Simulation summary

Q: What does HSE06 give for N on O's site next to Si on Zr's site in monoclinic ZrO2 in P21/c (remark: N_O–Si_Zr(+4) has rearranged away from the named sites)?
A: The (4+/3+) thermodynamic transition level above the valence band edge is 1.29 eV and the (4+/3+) thermodynamic transition level below the conduction band edge is 3.92 eV.

Task: estimate the r²SCAN result for SiB₆(101̄1) in No. 166 (terminated by Si over B).
Answer: Δz of surface Si (positive away from the slab center) -0.29 angstrom

Q: What does r²SCAN+rVV10 give for AgSbSCl₂ in No. 63?
A: The formation energy from the elements is -0.7 eV/atom.

Task: estimate the HSE06 result for the (001) surface of Tb2Ti2O5S2 in I4/mmm (ending in S over Tb, from the bulk band edges) (remark: 4f levels left out).
Answer: valence band maximum below the vacuum level 6.8 eV

Task: estimate the r²SCAN result for Nb₄Fe₂N(111) in No. 227 (terminated by 3 Fe over 3 Nb and, on the other side, terminated by 3 Nb over NbN₃).
Answer: avg. surface energy γ_s 2.48 J/m² and mean direction-averaged surface stress (tensile positive) 2.8 N/m

Q: What does HSE06 give for the tellurium–vacancy complex (Te_{As}–v_{As}) in CuAu-I ordered In₀.₅Ga₀.₅As (alloy in an ordered configuration)?
A: The pair binding energy (positive means attraction) for Fermi energy at the valence band edge is -0.01 eV, the pair binding energy (positive means attraction) for Fermi energy at mid-gap is -0.01 eV, the pair binding energy (positive means attraction) for Fermi energy at the conduction band edge is 0.06 eV and the pair binding energy (positive means attraction) for neutral pair from neutral constituents is 0.06 eV.

Q: What does r²SCAN give for tetragonal spinel CuMn₂O₄(101) (terminated by Cu over 3 O)?
A: The workfunction is 5.6 eV.

Q: What does r²SCAN+rVV10 with HSE06 band edges give for the phosphorus self-interstitial (Pᵢ) in Sr₃AlP₃ in No. 64 (at the chemical potential limit most favorable to the defect)?
A: The E_form at the VBM (q = -1) is 3.08 eV.